Task: estimate the r2SCAN+rVV10//rev-vdW-DF2 result for the reaction Rh(EtCp)(chd)(g) + 9/2 CH3CH(CH3)OH(g) → Rh(s) + 9/2 CH3C(CH3)O(g) + 13/2 C2H4(g) (chd: 1,3-cyclohexadiene) (remark: this method missed its lab check, putting depositions too far uphill).
Answer: ΔE_el for the reaction 5.46 eV, Δ_rG at 200 °C, p_i = 1 bar for every gas -0.07 eV, Δ_rG at 300 °C, p_i = 1 bar for every gas -1.09 eV and Δ_rG at 400 °C, p_i = 1 bar for every gas -2.09 eV

Q: What does optB88-vdW//rev-vdW-DF2 give for the reaction RuSi(s) + SiH2I2(g) → 1/2 Ru2Si3(s) + 1/2 SiI4(g) + H2(g) (remark: not checked against measurements)?
A: The ΔE_el for the reaction is -0.41 eV, the Δ_rG at 200 °C, p_i = 1 bar for every gas is -0.57 eV, the Δ_rG at 300 °C, p_i = 1 bar for every gas is -0.60 eV and the Δ_rG at 400 °C, p_i = 1 bar for every gas is -0.63 eV.